{"formula": "ordered BaHf0.5Ti0.5O3", "sg": "Fm-3m", "xc": "PBE", "B0 [GPa]": 161}
{"formula": "AgNi2Sn", "sg": "Fm-3m", "xc": "PBEsol", "B0 [GPa]": 158}
{"formula": "Br3PbTl", "sg": "Pm-3m", "case": "on the lattice of KPbBr3", "xc": "r2SCAN", "B0 [GPa]": 21}
{"formula": "HfZr2SiO8", "sg": "I-4", "xc": "MACE-MPA-0+D3(BJ) (machine-learned potential)", "B0 [GPa]": 214}
{"formula": "AsCaPRu2", "sg": "I4mm", "xc": "MACE-MPA-0 (machine-learned potential)", "B0 [GPa]": 95}
{"formula": "N5TaW4", "sg": "P-6m2", "xc": "PET-OMat-S (machine-learned potential)", "B0 [GPa]": 353}
{"formula": "InGaSSe", "sg": "Pm", "xc": "SevenNet-l3i5+D3(BJ) (machine-learned potential)", "B0 [GPa]": 33}
{"formula": "Hg2CdSTe2", "sg": "Imm2", "xc": "PBEsol", "B0 [GPa]": 47}
{"formula": "CdZnTe2", "sg": "P3m1", "xc": "PET-OMat-S+D3(BJ) (machine-learned potential)", "B0 [GPa]": 43}
{"formula": "Al3As2Sb", "sg": "I-4m2", "xc": "PET-OMat-S (machine-learned potential)", "B0 [GPa]": 60}
{"formula": "F2GeNi2O4", "sg": "Pnma", "xc": "CHGNet 0.3.0 (machine-learned potential)", "B0 [GPa]": 51}
{"formula": "ZnTiCO", "sg": "R3m", "xc": "PBE", "B0 [GPa]": 90}